Cd3SSeTe in P3m1 was studied in PET-OMat-S+D3(BJ) (machine-learned potential), where its lowest optical phonon at the zone centre (negative if imaginary) equals 19.41 cm⁻¹.
tetragonal MnAu$_2$ in I4/mmm (at 10 GPa) was studied in DFT-PBE, where its lowest optical phonon at the zone centre (negative if imaginary) equals 121.7 cm⁻¹.
Within SevenNet-0 (machine-learned potential), trigonal bismuth scandate in P3m1 is found to have a lowest optical phonon at the zone centre (negative if imaginary) of 87.77 cm⁻¹.
Within DFT-PBEsol, hexagonal LaGa$_2$ in P6/mmm (remark: doubtful) is found to have a lowest optical phonon at the zone centre (negative if imaginary) of 48.88 cm⁻¹.
Within DFT-PBEsol, La2ScAlO6 in P4/mmm (at 2.5 GPa) is found to have a lowest optical phonon at the zone centre (negative if imaginary) of -133.4 cm⁻¹.
rhombohedral Mg$_3$InAlO$_6$ in R3m was studied in SevenNet-l3i5 (machine-learned potential), where its lowest optical phonon at the zone centre (negative if imaginary) equals 63.81 cm⁻¹.
hexagonal close-packed nickel (under uniaxial strain of -1.6% in the [1$\bar{1}$00] direction) was studied in MEAM (force field), where its lowest optical phonon at the zone centre (negative if imaginary) equals 155.5 cm⁻¹.
Within DFT-PBE, SnSi3 in P-4m2 (+1.5% biaxial strain in the (001) plane) is found to have a lowest optical phonon at the zone centre (negative if imaginary) of 99.87 cm⁻¹.